PET-OMat-S (machine-learned potential) run on ordered Cd0.25Zn0.75S0.25Te0.75 (Pm, no. 6) finished: G_VRH = 20.79 GPa, Young's modulus E in the Hill approximation = 53.91 GPa